Simulation summary

- MgB2O4 (space group Cccm): SevenNet-l3i5 (machine-learned potential) lowest ω_opt(Γ) (< 0 if imaginary) -35.39 cm⁻¹
- MgAg2SiTe4 (space group I-42m): DFT-r2SCAN lowest ω_opt(Γ) (< 0 if imaginary) 34.38 cm⁻¹, orientation-averaged phonon thermal conductivity at room temperature 1.278 W/mK, lattice thermal conductivity perpendicular to the c axis at room temperature 1.396 W/mK, c-axis phonon thermal conductivity κ_ph at room temperature 1.040 W/mK, isotopically pure lattice thermal conductivity κ_pure at room temperature, averaged over x, y and z 1.300 W/mK
- chromium phosphide CrP (space group I4_1md), fixed VP cell: DFT-PBEsol lowest ω_opt(Γ) (< 0 if imaginary) 188.4 cm⁻¹
- ordered Hg0.25Zn0.75Se0.5Te0.5 (space group P3m1), +3% strain along the [11-20] axis, no transverse cell relaxation: SevenNet-0+D3(BJ) (machine-learned potential) lowest ω_opt(Γ) (< 0 if imaginary) 23.72 cm⁻¹
- K2ZnGeCl6 (space group R3): DFT-r2SCAN lowest ω_opt(Γ) (< 0 if imaginary) 32.53 cm⁻¹, average electronic part of the relative permittivity 2.548, directionally averaged long-wavelength refractive index 1.596, Δn (n_e − n_o) -0.071
- calcium scandium zirconium oxide CaSc2ZrO6 (space group R3): DFT-PBEsol lowest ω_opt(Γ) (< 0 if imaginary) 172.5 cm⁻¹, average electronic part of the relative permittivity 4.558, directionally averaged long-wavelength refractive index 2.135, Δn (n_e − n_o) -0.073
- Ag2HgGeTe4 (space group I-4), -0.75% biaxial strain in the (001) plane: SG4 lowest ω_opt(Γ) (< 0 if imaginary) 19.24 cm⁻¹
- Sc-Ru-Ni compound Sc2RuNi (space group Fm-3m): PET-OMat-S (machine-learned potential) lowest ω_opt(Γ) (< 0 if imaginary) 153.7 cm⁻¹